{"compound": "aqueous SiH₂(GeH₃)-GeH₃ + HF reaction (Si–Ge cleavage, SiGe cluster model)", "system": "3 extra explicit H2O, [etchant] = 1 M, associative pathway", "method": "LC-ωPBE-D3(BJ)/SMD//B3LYP-D4", "remark": "this method missed its lab check; in ωB97M-V/SMD it lies below a neighboring minimum, so is no barrier from that side", "G_rel of the 1st TS (Si–F formation with 2-fold H transfer, 25 °C, separated reactants as reference) [kJ mol⁻¹]": 76.3, "Gibbs free energy change at 25 °C from the isolated reactants to the third transition state (transfer of hydrogen) [kJ mol⁻¹]": 97.4}
{"compound": "Al,Ge-codoped t-Hf₀.₅Zr₀.₅O₂ (P42/nmc) with 6.25% Al and 3.12% Ge on the cation sublattice and 1.56% of O sites vacant for charge compensation", "system": "zero pressure, one Zr₁₅Hf₁₄Al₂GeO₆₃ SQS", "method": "HSE06 on r²SCAN+rVV10 geometries", "remark": "not checked against measurements; the tetragonal cell is distorted, and is tetragonal only on average", "theoretical bandgap (counting any defect levels) [eV]": 5.6}
{"compound": "an adlayer of CHC on Ni-terminated δ-Ni2Si(100) (axes b < a < c)", "system": "1.05 nm² cell", "method": "rev-vdW-DF2", "remark": "not checked against measurements", "average formation energy per adsorbed species at 1.0 per square nanometre, relative to CH₄ and H₂ in the gas phase [eV]": 3.24, "average formation energy per adsorbed species at 1.9 per square nanometre, relative to CH₄ and H₂ in the gas phase [eV]": 3.23, "average formation energy per adsorbed species at 2.9 per square nanometre, relative to CH₄ and H₂ in the gas phase [eV]": 3.24, "average formation energy per adsorbed species at 3.8 per square nanometre, relative to CH₄ and H₂ in the gas phase [eV]": 3.25, "average formation energy per adsorbed species at 4.8 per square nanometre, relative to CH₄ and H₂ in the gas phase [eV]": 3.37, "average formation energy per adsorbed species at 5.7 per square nanometre, relative to CH₄ and H₂ in the gas phase [eV]": 3.45}
{"compound": "amorphous SiO₂ surface bearing 4.1 OH groups per nm²", "system": "reaction BuPO3H2 → O2P(OH)Bu* + H* (by O-H scission, opening one of the surface's Si-O bonds; BuPO3H2 = butylphosphonic acid), 1.45 nm² slab cell, gas phase at 10 Pa", "method": "transition-state theory on optB88-vdW//r²SCAN+rVV10", "remark": "r2SCAN+rVV10 missed its lab check on sticking probabilities; an unconfirmed saddle; one patch of a glass that a learned potential made; the slab has a lower form; with estimated vibrations", "decadic logarithm of the rate coefficient in s⁻¹ for reaction out of the adsorbed state at 250 °C": 8.1}